Simulation summary

When TiZr₂GeO₈ in Cm, No. 8 (pressurized to 20 GPa) is calculated with rigid-ion Morse (force field), the V/N is 12.3 Å^3/atom.

We ran PET-OMAD-S+D3(BJ) (machine-learned potential) on Al₃B₃N₄As₂ in P3m1, No. 156 (pressurized to 4.5 GPa) and found that its V/N is 10.5 Å^3/atom.